{"formula": "tetragonal Co1 Ni2 Pt1 Si2", "sg": "P4mm, tetragonal", "xc": "PET-OMat-S (machine-learned potential)", "Hill-averaged shear modulus GH [GPa]": 69.45, "aggregate Young's modulus Y (VRH) [GPa]": 186.8, "c11 [GPa]": 250.8, "c12 [GPa]": 177.2, "c13 [GPa]": 148.7, "c33 [GPa]": 371.9}
{"formula": "hexagonal Au1 Ga1 Zr1", "sg": "P-6m2, hexagonal", "case": "(11-20) surface plane, 6.5 Å film", "xc": "r²SCAN+SOC", "surface energy σ [J m-2]": 1.80}
{"formula": "Zn2SnGeAs4", "sg": "I-4", "case": "(100) surface, 8.6 Å film", "xc": "HSEsol", "computed VBM–CBM gap [eV]": 0.60}
{"formula": "tetragonal Ag7 Al1", "sg": "P4/mmm, tetragonal", "case": "Al-site Ge (GeAl), 1 in 4", "xc": "r²SCAN+rVV10", "remark": "doubtful", "substitution energy [eV]": 0.67}
{"formula": "tetragonal Nb4 Pt3 Rh1", "sg": "P4/mmm, tetragonal", "xc": "PET-OMAD-S (machine-learned potential)", "c44 [GPa]": 134.4, "isotropic Poisson ratio (VRH)": 0.290, "polycrystalline longitudinal elastic wave velocity vl [km/s]": 5.106, "vt (polycrystal) [km/s]": 2.778, "ΘD (elastic) [K]": 368.6}
{"formula": "trigonal Al1 Cu3", "sg": "P3m1, trigonal", "case": "(11-20) surface plane, 5.3 Å film", "xc": "r²SCAN", "mean nearest-neighbour distance [Å]": 2.441, "slab thickness d between the centres of the outermost atoms [Å]": 4.176, "shortest interatomic distance [Å]": 2.413}
{"formula": "tetragonal Al2 Ir1 Ru3 Ta2", "sg": "P4mm, tetragonal", "xc": "mBEEF", "DOS within ~0.2 eV of EF [states/eV per atom]": 0.472}
{"formula": "Cu2GaAlSe4", "sg": "I-42m", "case": "Bi substituting for Se, 1 in 16", "xc": "r²SCAN", "cell length a [Å]": 5.565, "cell parameter along the c axis [Å]": 11.43, "mean dopant-site bond length (CN = 4) [Å]": 2.630, "volumetric strain based on volume per atom [%]": 2.033}